DFT results

Within r2SCAN+SOC, Sc2RhPd(110) (P4/mmm) (6.8 Å film) (remark: doubtful: it includes the strain energy of another functional's geometry) is found to have a surface energy of 1.46 J/m2.
TiTe5 (Cmcm) was studied in HSE06+D3(BJ) (remark: doubtful: it includes the strain energy of another functional's geometry), where its heat of formation equals -0.38 eV atom⁻¹.
Within DFT (PBEsol), Zn substituting for In (10-fold site) in Ag4In5 (C2/m) (1 in 15) is found to have a substitution energy of 0.07 eV.
Within DFT (PBEsol), Sr2Au3Ga6 (P-62m) (remark: without LO-TO splitting) is found to have a highest-frequency Γ mode without LO–TO splitting of 227 1/cm.
Within PBEsol+D3, Sb substituting for Mg in MgCd2HgS4 (Pm) (1 in 4) (remark: doubtful: it includes the strain energy of another functional's geometry) is found to have a substitution energy of 4.33 eV.
NbW2Mo (Fm-3m) was studied in DFT (r2SCAN), where its lattice constant a equals 6.383 Å.
Within DFT (LDA), a (10-10)-oriented slab of Zr3C2N (about 8 Å thick ({211} on the underlying cubic axes), with Si for the outermost C) is found to have a work function of 4.47 eV.
Within DFT (r2SCAN), CrPt4 (I4/m) is found to have a lattice constant a of 6.181 Å, a c of 3.931 Å, a crystallographic density Dx of 18.41 g/cm3, a ⟨dNN⟩ of 2.757 Å and an average bond length from Pt to its 12 closest atoms of 2.770 Å.
Within DFT (PBEsol), LaIrZn(100) (Pnma) (10.6 Å film) is found to have a surface energy of 1.62 J/m2.
Within DFT (r2SCAN), LaPt4Al3 (C2/m) (remark: doubtful: two programs disagree under PBEsol) is found to have a real part of the complex refractive index at 193 nm of 1.760.
TaMnCoGa (F-43m) was studied in MACE-MPA-0 (machine-learned potential), where its K0 equals 205 GPa.
Within SevenNet-0 (machine-learned potential), In6P4SbAs (C222) is found to have a vL (polycrystal) of 3.890 km s⁻¹, a S-wave velocity of the polycrystalline material of 2.016 km s⁻¹ and a θD from the mean sound velocity of 220.0 K.